Calculated properties

Calculations on yttrium nickel germanide (YNiGe2) (Cmcm) with r2SCAN yield a formation energy of -0.74 eV per atom.

With HSE06, we obtain for Hf vacancy in HfO2 (Pca21) a transition level above valence band (-2/-4) of 1.97 eV and a transition level below conduction band (-2/-4) of 4.12 eV.

Calculations on orthorhombic bismuth manganite with r2SCAN yield a sizes of spin moments (with spin-orbit coupling, Mn) of 3.43 μB and a net spin moment (with spin-orbit coupling) of 3.99 μB per formula unit.

With r2SCAN+rVV10, we obtain for NaGeAsS4 (Cmcm) a volume of 23.8 Å³ per atom.

With r2SCAN+rVV10, we obtain for C7H9N2NaO6 (P-1) an exfoliation energy without relaxing the layer of 30.4 meV/Å², a layer spacing in the crystal of 6.09 Å and a shortest contact between layers of 1.75 Å.

With HSE06, we obtain for Mg on C's site next to Mg on C's site in C (Fd-3m) (remark: Mg_C–Mg_C(+2) is lower with its parts further apart; Mg_C–Mg_C(+2) may not be converged; a lower state of Mg_C–Mg_C(+2) may be missing) a binding energy (positive if they attract) (Fermi level at the valence band's top) of 3.10 eV.

Calculations on the (100) surface plane of yttrium aluminum germanide (Y2AlGe3) (Pnma) (terminated by a half-occupied layer of Y, with a half-occupied layer of Ge, a half-occupied layer of Y and Ge beneath) with r2SCAN yield a work function of 3.03 eV.

Calculations on a substitutional P impurity at the S site in zincblende magnesium sulfide (in the growth that favours it most) with r2SCAN with HSE06 band edges yield a formation energy with Fermi level in mid gap of 1.63 eV.

With r2SCAN, we obtain for the (0001) surface plane of lanthanum iridium oxide (La6IrO12) (R-3) (terminated by 3 O, with 3 O and 3 La beneath) a filled surface states above valence top of 0.29 eV and a tensile surface stress averaged over directions of 1.3 N/m.

With HSE06, we obtain for the barium monofluorophosphate (110) surface (P21/c) (F-terminated, with O and O beneath, from the bulk band edges) an electron affinity of 0.70 eV.

With r2SCAN with HSE06 band edges, we obtain for a vacant S site in ordered Al2CSe0.5S0.5 (I-4) (remark: further charges may be stable) a transition level above valence band (+2/+1) of 1.47 eV, a transition level below conduction band (+2/+1) of 0.82 eV, a transition level above valence band (+1/0) of 1.70 eV and a transition level below conduction band (+1/0) of 0.59 eV.

Calculations on the (10-11) surface plane of lanthanum nickel silicide (LaNi2Si) (R-3m) (terminated by a half-occupied layer of Si, with Ni beneath) with r2SCAN yield a work function of 4.02 eV.

With r2SCAN+rVV10 with HSE06 band edges, we obtain for a substitutional S impurity at the O site in PtOF2 (Pca21) a transition level above valence band (+1/0) of 0.18 eV and a transition level below conduction band (+1/0) of 2.24 eV.

Calculations on the (012) surface plane of lutetium copper oxide (Lu3CuO6) (P-1) (O-terminated, with O and LuO beneath) with r2SCAN yield an empty surface states below conduction bottom of 0.41 eV and a tensile surface stress averaged over directions of 2.8 N/m.

With r2SCAN, we obtain for the calcite-type gallium borate (10-11) surface (terminated by a half-occupied layer of BO, with O beneath) an outer atoms move out from slab middle (B) of -0.46 Å and an outer atoms move out from slab middle (O) of 0.06 Å.

Calculations on iron(III) bromide (R-3) with r2SCAN+U+rVV10 yield an exfoliation energy of 13.4 meV/Å², an exfoliation energy of 60 meV/atom, a layer ionisation energy of 7.21 eV and a layer electron affinity of 5.50 eV.